Computed values

CHCCH* fragmentation step giving CHC* + CH* on an Ir(100) slab
functional: rev-vdW-DF2
C···C distance in the TS, breaking bond: 1.75 Å
abs(ν_imag) at the TS, rigid slab: 519 cm^-1
net adsorbate charge at the transition state from Bader analysis: -0.61 e
ZPE correction to the forward barrier: -0.07 eV